Calculated properties

| Formula | Symmetry | Functional | Remark | Result |
|---|---|---|---|---|
| trigonal ordered Si0.5Sn0.5 | P3m1, no. 156 | GFN1-xTB (tight binding) | - | Voigt–Reuss–Hill shear modulus 21.05 GPa; E_VRH 56.52 GPa; elastic stiffness constant C11 91.23 GPa; elastic stiffness constant C12 47.22 GPa; elastic stiffness constant C13 41.56 GPa; elastic stiffness constant C33 95.20 GPa |
| monoclinic ZnPbO3 | C2/m, no. 12 | revTPSS | doubtful: it includes the strain energy of another functional's geometry | enthalpy of formation -1.06 eV atom⁻¹ |